compound & case & functional & remark & result \\
\hline
amorphous SiO2 with 4.1 OH per nm² & reaction [CHO2]* + Mo(CO)6 → [CHO2]Mo(CO)5* + CO at a full inhibitor layer of HCOOH (bound by HCOOH + OH* → CHO2* + H2O; 4.1 per nm²), less one molecule per cell,, 1.45 nm² cell, gas at 10 Pa & transition-state theory on r2SCAN+rVV10 & not checked against measurements; one patch of a glass that a learned potential made; the slab has a lower form; with estimated vibrations & E$_a$,des of the gaseous product at 250 °C (Arrhenius) 0.06 eV; log10 A (s⁻¹) for desorption of the gaseous product at 250 °C 13.5; log10 k in s⁻¹ for the product desorption step at 250 °C 12.9 \\
hydroxylated monoclinic HfO2(-111), with 2.3 terminal OH and 2.3 bridging OH per nm² & reaction O-H* + HfCl4 → O-HfCl3* + HCl, 1.31 nm² cell, gas at 10 Pa & transition-state theory on rev-vdW-DF2//r2SCAN+rVV10 & not checked against measurements; with estimated vibrations & E$_a$,des of the gaseous product at 250 °C (Arrhenius) 0.50 eV; log10 k in s⁻¹ for the product desorption step at 250 °C 11.6 \\